Computed values

crystal & symmetry & system & method & remark & result \\
\hline
wurtzite gallium(III) nitride & - & pair made of a S dopant on a N site and a Mn dopant on a Ga site, total magnetization (μB): 4 for q = +1, 5 for q = 0, metastable minimum for q = +1 & HISS & such barriers missed their lab check, and real ones can be far lower & classical electron-capture energy barrier from the crossing of the configuration-coordinate curves, initial charge +1 1.22 eV; nonradiative electron capture barrier in the Marcus approximation, charge state +1 before capture 1.37 eV; classical barrier for hole capture at charge state 0 (configuration-coordinate diagram) 0.14 eV; nonradiative hole capture barrier in the Marcus approximation, charge state 0 before capture 0.07 eV \\
V2N & P-31m & Zr on V's site, rich limits set by the pure elements or spontaneous vacancies, ignoring other compounds & RPBE on r2SCAN geometries & not checked against measurements & dissolution energy of Zr from bulk Zr (V-rich) 0.50 eV; dissolution energy of Zr from bulk Zr (N-rich) -0.77 eV \\
reduced-density amorphous InGaZnO$_4$ (ρ = 5.53 g cm⁻³) & - & Ga atom (with a share of the trapped electrons; neighbours O at 1.87, 1.90 and 1.93 Å; nearest metal In at 2.72 Å; 1.76 Å from the defect) at an O vacancy (charge 0; the missing O was bonded to 2 In and 2 Ga; nearest metals Ga at 1.8 Å, In at 1.9 Å, Ga at 2.4 Å, In at 2.6 Å and Ga at 3.4 Å) & r2SCAN & not checked against measurements; a learned potential made the glass; with the core hole its sign may differ & initial-state ΔBE(Ga 1s) vs. the Ga mean in the defect-free film -0.27 eV; initial-state chemical shift of the Ga 1s XPS binding energy from the same atom's defect-free value -0.22 eV \\
amorphous SiO$_2$ with 4.1 OH/nm² & - & band of the Si-O stretch of OH bonded to Hf and Si (one mode per cell) at the reacting site after the step O-H* + (O)2Hf(NEtMe)2* → (O)3Hf(NEtMe)* + HNEtMe (earlier: Hf(NEtMe)4 binds at O-H and loses NEtMe as HNEtMe, then the grafted group loses NEtMe as HNEtMe to another O-H), lateral cell size 1.5 nm² & rev-vdW-DF2 & such values missed their lab check in r2SCAN+rVV10; one small patch, and a learned potential made the glass; the product may have lower forms & harmonic vibrational frequency 834 cm^-1 \\
P at the coincidence interface of Cu(111) with Ta-terminated rock-salt TaN(111) & - & one solute atom per 0.72 nm², matched at 13:9 surface cells, rotated by 13.9°, TaN strained by -2.3% and -2.3% & PBEsol & not checked against measurements; an idealized interface, with no sites tried inside the TaN; the partner has distorted & solute binding energy at the most stable site relative to a substitutional site in bulk Cu, negative if bound -1.13 eV \\
antipolar orthorhombic (Pbca) HfO2 with N on 1.56% of the anion sites and F on 1.56% of the anion sites & - & stress-free, Hf32O62NF cell & LDA & not checked against measurements & energy difference from the polar Pca2_1 phase, E − E(Pca2_1) -16.8 meV per formula unit \\
amorphous In-Ga-Zn oxide (In:Ga:Zn = 3:1:1) & - & In atom (bonded to 5 O; to 6 O without the defect; 2.87 Å from the defect) at interstitial H (charge -1; as a hydroxyl; nearest metals Zn at 2.4 Å, Zn at 2.7 Å, In at 2.7 Å, In at 2.9 Å and In at 2.9 Å) & LAK on r2SCAN geometries & such values missed their lab check, which had only other elements; a learned potential made the glass; metals trap two of the electrons, and in HSE06 such forms are almost never as stable as charge +1; includes a lasting rearrangement of the glass & quadrupole coupling constant C_Q of ¹¹⁵In 276 MHz \\
perovskite SrTiO3 with 4 Ba for Sr in 8 formula units & - & one quasi-random cell, (110) film at -2% biaxial strain, space group Ama2, pseudocubic axes a ≤ b, single domain at 0 K and fixed strain & PBEsol & the same calculation in r2SCAN+rVV10 missed its lab check; for one orientation of the dopants; seems to include a switch that may be irreversible; the cell is polar, so this may be a frozen ferroelectric's response; r2SCAN+rVV10 missed a lab check of how strain shifts anatase's soft mode; omits the quantum motion that keeps real SrTiO3 non-polar & induced out-of-plane polarisation at a field of 1 MV/cm, in the softer sense 60.78 μC cm⁻²; electrostatic energy density stored at 1 MV/cm in the dielectrically softer direction along the film normal 2.17 J/cm³ \\
PtAl2 & Fm-3m & Ge on Al's site & RPBE on r2SCAN geometries & not checked against measurements & dissolution energy of Ge with elemental bulk Ge and Al as reference states 0.72 eV \\
amorphous In-Ga-Zn-O (In:Ga:Zn = 2:3:1) & - & O atom (bonded to 2 In and 2 Ga; 2.86 Å from the defect) at an O vacancy holding two H (charge 0; as two H on metals; the missing O was bonded to 1 In and 2 Ga; nearest metals Ga at 1.8 Å, In at 2.2 Å, Ga at 2.4 Å, Ga at 3.4 Å and Ga at 3.8 Å) & r2SCAN & such values missed their lab check; a learned potential made the glass & ¹⁷O quadrupolar coupling constant C_Q -3.53 MHz; EFG asymmetry parameter η 0.85 \\
zinc-blende ZnS & F-43m & Zn vacancy defect, total spin moment of 1 μB in the -1 charge state and 0 μB in the -2 charge state & r2SCAN & one charge is never the lowest (negative U); less sure for a partly filled level; such energies were too low in their lab check & vertical emission energy for radiative electron capture at charge state -1 1.95 eV; E$_{opt}$ (vertical), electron photoionization to the conduction band from charge -2 2.24 eV; E$_{em}$ for hole capture at q = -2 (vertical, if radiative) 0.47 eV; E$_{abs}$ for hole photoemission to the valence band from q = -1 (vertical) 0.76 eV \\
the reaction Al(CH3CH(CH2)CH3)2(iPr-amd)* → Al(CH3CH(CH2)CH3)(iPr-amd)* + CH3CH(CH2)CH3* on Al/Cu-terminated η2-CuAl(001) (axes b < c < a) & - & iPr-amd: N,N'-diisopropylacetamidinate & harmonic transition-state theory on optB88-vdW//rev-vdW-DF2 & the same calculation in rev-vdW-DF2 missed its lab check on barriers & log10 k$_f$(200 °C) in s⁻¹ 10.1; log10 k$_f$(300 °C) in s⁻¹ 10.7; log10 k$_f$(400 °C) in s⁻¹ 11.2; log10 of the reverse rate constant in s⁻¹ at 300 °C, per site at unit coverages 0.8; log10 of the reaction probability per incident gas molecule at 300 °C 0.0 \\
BAs (F-43m) with Si on 1.56% of the B sites (5.7×10²⁰ cm⁻³) & - & periodic array of neutral dopants, at the undoped r2SCAN lattice & r2SCAN & not checked against measurements & change in the Fermi level's height above the CBM on including SOC (rigid bands of the undoped host filled with as many electrons) -0.001 eV \\
tungsten semicarbide & P-31m & interstitial O (O$_\text{i}$) diffusion, in the (001) plane, along the fastest axis & r2SCAN+rVV10 + harmonic transition-state theory on rescaled r2SCAN geometries and vibrations & not checked against measurements; most of the impurity would be trapped at vacancies, so a measured diffusivity would be lower & base-10 logarithm of the diffusivity D (m²/s) at 100 °C -20.7; base-10 logarithm of the diffusivity D (m²/s) at 400 °C -14.5; base-10 logarithm of the diffusivity D (m²/s) at 800 °C -11.6; activation energy for diffusion from the Arrhenius slope at 400 °C 1.03 eV; log₁₀ of the diffusivity prefactor in m²/s at 400 °C -6.7 \\
zircon-type hafnium orthosilicate & - & interstitial He (He$_\text{i}$) diffusion, path: the lowest for long-range travel along one line, charge 0 & PBEsol & not checked against measurements & lowest principal value of the elastic dipole difference, saddle point minus orientation-averaged ground state (positive = expansive) -0.9 eV; middle principal value of the elastic dipole difference between the transition state and the orientational average of the ground state, positive for expansion -0.1 eV; ΔP$_{max}$, largest principal elastic dipole of the transition state after subtracting the orientation-averaged ground-state dipole (positive for dilatation of the crystal) 1.9 eV \\
an O vacancy in amorphous In-Ga-Zn oxide (In:Ga:Zn = 1:3:6) & - & mean over sites & HISS & a learned potential made the glass; not checked against measurements; some of its traps are shallow in r2SCAN, and may ionise in a larger cell & E$_c$ − ε(0/2+) 0.35 eV; depth of the ε(+2/0) transition level below the CBM, after any downhill hop at each charge 0.27 eV \\
thermal ALD cycle Ni(CO)$_4$ → purge → Al(CH$_3$)$_3$ → purge → H$_2$ → purge for Ni$_2$Al$_3$ on the Al-terminated (10-11) surface of Ni$_2$Al$_3$ & - & doses: 10 Pa for 2 s then 100 Pa for 10 s then 100 Pa for 10 s, with 5 s purges & a mean-field microkinetic model on optB88-vdW//rev-vdW-DF2 (worse than guessing on published processes) & this model missed its lab check; growth from the precursor alone may be false; the model has no sink for the precursor's carbon, so any that stays limits growth; saturation is unsure, as dense layers rebuild the surface; no growth of Ni2Al3, with solid C favoured; that may be false, as this functional puts deposition too far uphill; a gap in growth may be false, as a full layer can jam in the model & net Al growth per cycle at 200 °C 0.00 atoms/nm²; net Ni growth per cycle at 200 °C 0.00 atoms/nm² \\
polar orthorhombic (Pca21) Hf0.5Zr0.5O2 with Ca on 3.12% of the cation sites and W on 3.12% of the cation sites & - & stress-free, one quasi-random Hf15Zr15CaWO64 cell & r2SCAN & - & mean static relative permittivity at constant strain 24.6; static dielectric constant for E ∥ a (long axis), clamped cell 21.2; static dielectric constant along b at fixed strain 26.7; ε$_{33}$^S (static, polar axis c) 26.1 \\
reaction of H$_2$O with Sn(OH)$_3$(NHSnF$_3$) in water to give Sn(OH)$_3$(NH$_2$) and SnF$_3$(OH) & - & undissociated solutes at 1 mol L⁻¹ in pure water, no explicit solvent molecules & PBE0-D3(BJ)/SMD//B3LYP-D4 & checked against only a few measurements & Δ$_r$G(25 °C) -6.3 kJ mol⁻¹ \\
hydroxylated wurtzite ZnO(0001), with 5.6 bridging OH per nm² & - & surface Zn atom (bonded to 3 O, and to Cl of the adsorbate; 1.3 Å below the adsorbate-free surface's top heavy atom) beside reacted SiH2Cl2 (split into ClH2Si (on O) and Cl (on Zn)), coverage 0.92 per nm² & r2SCAN+rVV10 & the slab has an unscreened polarization field; other products may be lower & Zn-O bond distance 1.95 Å; zinc–chlorine bond distance to the adsorbate 2.38 Å \\
OH-covered monoclinic HfO$_2$(-111) (2.3 terminal OH nm⁻², 2.3 bridging OH nm⁻²) & - & band of the O-H stretch of hydrogen-bonded OH bonded to two Hf (the 2nd highest in wavenumber of 3 such; one mode per cell) at the reacting site after the step O-H* + TaCl5 → O-TaCl4* + HCl, lateral cell size 1.3 nm² & PBEsol & not checked against measurements; the product may have lower forms & absolute IR intensity A per cell (E-field perpendicular to the surface) 17 km/mol \\
amorphous Si$_{28}$B$_6$P$_4$O$_{75}$ (BPSG, 3 B : 2 P : 14 Si) & - & reaction P-O + HCl → P-Cl + H-O of one molecule with one P-O bond, at one 1.57 Å bond of the attacked PO4 unit, selected for low transition-state energy, the leaving O bridging 1 P and 1 Si at an angle of 151° & r2SCAN+rVV10 & this method missed its lab check on reaction energies; the glass is a bond-switching model & overall reaction energy from the free gas molecule and guest-free glass to the product (negative if downhill) -0.19 eV \\
a shorted capacitor of polar (Pca21) Hf0.5Zr0.5O2 (111) between Rh(111) electrodes & - & 6 cation planes thick, ordered alloy, fcc Rh strained to fit the film, abrupt single-domain model, polarization counted from cubic fluorite, with 1/2 O removed and 1/2 F added for each outermost cation at its top interface, polarized toward the top interface & RPBE on r2SCAN+rVV10 geometries & the same calculation in HSE06 missed its lab check & electron injection barrier at the electrode from which the polarization points away 1.82 eV; n-type SBH (polarization into the interface) 1.79 eV; Φ$_p$ (P pointing away from the interface) 2.29 eV; hole barrier Φ$_h$ at the interface with positive bound polarization charge 2.32 eV \\
amorphous In-Ga oxide (In:Ga = 1:1) & - & O atom (bonded to 4 In; 3.08 Å from the defect) at interstitial H (charge -1; as a hydroxyl; nearest metals Ga at 2.3 Å, Ga at 2.5 Å, In at 2.5 Å, In at 3.2 Å and In at 3.2 Å) & r2SCAN & such values missed their lab check; a learned potential made the glass; metals trap two of the electrons, and in HSE06 such forms are almost never as stable as charge +1; includes a lasting rearrangement of the glass; the sign means little, as η is near 1 & ¹⁷O quadrupolar coupling constant C_Q -2.99 MHz; EFG asymmetry parameter η 0.98 \\
single Mo adatom on one layer of pseudomorphic Ru on W(110) & - & - & r2SCAN+rVV10 & not checked against measurements; a lower route may have been missed; the slab's magnetism may be an artefact; the clean slab's structure differs between functionals; the added element's arrangement is assumed & E$_d$ (hopping, easiest direction) 0.745 eV; adatom–substrate atom exchange barrier 0.755 eV \\
amorphous In-Zn oxide (In:Zn = 1:2) & - & O atom (bonded to 1 In and 3 Zn at 1.93 to 2.15 Å), defect-free, quenched sample 7 & r2SCAN & such values missed their lab check; a learned potential made the glass & ¹⁷O quadrupolar coupling constant C_Q 2.29 MHz; EFG asymmetry parameter η 0.40 \\
vacancy-compensated Ba-doped ZrO$_2$ (monoclinic, P21/c) with 6.25% Ba on cation sites and 3.12% vacancies on O sites & - & epitaxial constraint: polar phase (111), biaxial strain 0%, orientation of lowest energy for this phase, 1 SQS, Zr$_{30}$Ba$_2$O$_{62}$ & r2SCAN+rVV10 & not checked against measurements; the monoclinic phase is strongly distorted & energy referenced to the polar Pca21 film 47.1 meV per formula unit \\
thermal ALD of TiSi2 on Si/Ti-terminated C54-TiSi2(131) (axes a < b < c) from TiCpCl3, then SiH4, then H2 & - & doses: 10 Pa for 2 s then 100 Pa for 10 s then 100 Pa for 10 s, with 5 s purges & a mean-field microkinetic model on rev-vdW-DF2 (worse than guessing on published processes) & this model missed its lab check; the model has no sink for the precursor's carbon, so any that stays limits growth; some by-products' volatility is assumed; saturation is unsure, as dense layers rebuild the surface; no growth of TiSi2, with solid SiC favoured; that may be false, as this functional puts deposition too far uphill & net Si growth per cycle at 100 °C 0.00 atoms/nm²; net Ti growth per cycle at 100 °C 0.00 atoms/nm²; net Si growth per cycle at 200 °C 0.00 atoms/nm²; net Ti growth per cycle at 200 °C 0.00 atoms/nm²; net Si growth per cycle at 300 °C 0.00 atoms/nm²; net Ti growth per cycle at 300 °C 0.00 atoms/nm² \\
HZO & Pc & pair made of H at an interstitial site and a La dopant on a Hf site, polar orthorhombic phase, Hf and Zr in alternate (001) planes, charge +1, spin 1/2, about C1 symmetry, nucleus: Zr with 7 O at 2.02 to 2.30 Å, 4.01 Å from the atom with the most spin & HSE06 & a lower, rearranged state exists & quadrupolar coupling constant of ⁹¹Zr 25.7 MHz; EFG asymmetry parameter η 0.40; Voronoi spin population of the atom 0.008 electrons; site-projected net spin of s character (PAW sphere) 0.002 electrons; PAW-sphere p spin population of the atom 0.003 electrons; d-projected spin magnetization within the atom's PAW sphere 0.002 electrons \\
N_O close to the interface of the a-SiO$_2$/a-InGaZnO$_4$ heterostructure, model no. 2 & - & 3.5 angstroms inside the InGaZnO$_4$ (amorphous) from interface 2 & r2SCAN & one site in one model; the glass itself may hold the carrier; the same calculation in HSE06 missed its lab check & (0/-1) charge transition level above the VBM of amorphous InGaZnO$_4$ 0.68 eV \\
dimerized Si(100) (2×1) fully covered by OH/H pairs, one per dimer, with the OH groups in line along one side of the row & - & C atom (in C4H12NSi; bonded to 3 H and C; one of 2 alike) of the adsorbed product of the step O-H* + SiH2(NEt2)2 → O-SiH2(NEt2)* + HNEt2, 0.85 nm⁻² coverage & r2SCAN+rVV10 & the surface is metastable, as it has a lower form; the product may have lower forms & C-H bond distance 1.09 Å; r(C-C) 1.52 Å; z coordinate relative to the highest non-hydrogen atom of the slab without adsorbate 2.6 Å \\
gas-phase ion-pair formation e⁻ + ScCl$_3$·C4H8O → ScCl$_3$⁻ + C4H8O⁺ + e⁻ & - & thf: tetrahydrofuran & PBE0-D3(BJ)//ωB97X-D3(BJ) & not checked against measurements & 0 K thermochemical limit for the reaction 8.82 eV \\